Computed values

DFT-r2SCAN gives Y2Ni3ZnGe4 [P-4m2, No. 115] a unit cell dimension a of 4.048 Å and a c of 9.898 Å. DFT-r2SCAN gives chalcopyrite CuGaSe2 [I-42d, No. 122] a unit cell dimension a of 5.608 Å and a c of 11.10 Å. Measurements on it find a = 5.6 Å (chalcopyrite, X-ray diffraction). DFT-r2SCAN gives Lu on the Hf site (Lu_Hf) in HfV2O7 [Pa-3, No. 205] (1 in 4) a unit cell dimension a of 8.940 Å, an average distance from the dopant site to its 6 nearest neighbors of 2.185 Å and a relative variation of the volume per atom of 2.288 %. DFT-r2SCAN predicts that Hf on the Zr site (HfZr) in Zr3SnO8 [P-43m, No. 215] (1 in 12) has a unit cell dimension a of 5.126 Å, an average distance from the dopant site to its 8 nearest neighbors of 2.210 Å and a relative variation of the volume per atom of -0.147 %. DFT-r2SCAN predicts that Pt substituting for Ta in rock-salt TaC [Fm-3m] (1 in 16) has a unit cell dimension a of 4.466 Å, an average distance from the dopant site to its 6 nearest neighbors of 2.248 Å and a relative variation of the volume per atom of 0.304 %. DFT-r2SCAN predicts that Zn substituting for In (next to 2 S and 2 Se) in AgIn5S4Se4 [P-42m] (1 in 10) has a unit cell dimension a of 5.653 Å, a c of 11.82 Å, an average distance from the dopant site to its 4 nearest neighbors of 2.416 Å and a relative variation of the volume per atom of -2.195 %. DFT-r2SCAN gives Si substituting for As in Sr2YAsO6 [R-3] (1 in 4) a unit cell dimension a of 5.675 Å, a c of 13.82 Å, an average distance from the dopant site to its 6 nearest neighbors of 1.799 Å and a relative variation of the volume per atom of -0.630 %. DFT-r2SCAN predicts that Cu on the Ti site (CuTi) in alpha-PbO2-type TiO2 (12.5% Cu) has a unit cell dimension a of 4.533 Å, a length of lattice vector b of 5.493 Å, a c of 4.879 Å, an average distance from the dopant site to its 6 nearest neighbors of 1.945 Å and a relative variation of the volume per atom of -0.935 %.